Calculated properties

Task: estimate the transition-state theory on HSE06-D3(BJ)//r²SCAN+rVV10 result for the reaction SiCl2(g) + H* → SiHCl2* (insertion in a surface bond) at a surface Ge atom next to Si on H-passivated Si(001)-(2×1) (2.36 nm² surface cell) (remark: not checked against measurements).
Answer: decadic logarithm of the rate per available site in 1/s, from the gas phase over the barrier, at 1 Torr and 400 °C 2.1, decadic logarithm of the rate per available site in 1/s, from the gas phase over the barrier, at 1 Torr and 600 °C 2.1, decadic logarithm of the rate per available site in 1/s, from the gas phase over the barrier, at 1 Torr and 800 °C 2.1, decadic logarithm of the rate per available site in 1/s, from the gas phase over the barrier, at 1 Torr and 1000 °C 2.1, lg(k/s⁻¹), adsorbed state → TS, at 400 °C 8.1 and lg(k/s⁻¹), adsorbed state → TS, at 600 °C 9.2